Within DD-RSH-CAM with spin-orbit coupling, trigonal Mg₃SeS₂ in #164 is found to have a calculated electronic band gap of 3.34 eV. Ca2TaMoO6 in P21/m was studied in r2SCAN with independent particles and HSE06's gap, at 589 nm, where its birefringence at 589 nm (if below the direct band gap) equals 0.223 and its n at 589 nm (for ħω < direct Eg) equals 2.97. Within r²SCAN, monoclinic Fe₄Bi₃GdO₁₂ in #6 (remark: the magnetic order is undecided) is found to have a max. atomic moment of 6.86 Bohr magnetons, a magnetisation μ0M of 0.34 T and an energy of the lowest non-ferromagnetic order relative to the ferromagnetic state of -215 meV per magnetic atom. orthorhombic Zn₂Na₂Si₂O₇ in #40 was studied in r2SCANh (remark: without LO-TO splitting), where its highest phonon wavenumber at q = 0 (without LO–TO splitting) equals 1038 cm⁻¹.